At the LDA on r²SCAN+rVV10 geometries level, the 180° domain wall on (010) in polar orthorhombic (Pca21) HfO2 (with the tetragonal pattern reversed and the polar layers in register, which is locally Pbca, strained across the polar axis by 0% along a and +3% along b) (remark: not checked against measurements) shows a domain wall energy per unit area of -14 mJ/m² and a collective domain-wall motion barrier (one step, O crossing the cation plane) of 266.3 mJ/m². According to ωB97M-V//ωB97X-D3(BJ), the gas-phase dissociation GeMe(SiH3)⁺ → Ge(SiH3) + CH3⁺ (remark: not checked against measurements) has a dissociation energy D_0 of 4.71 eV.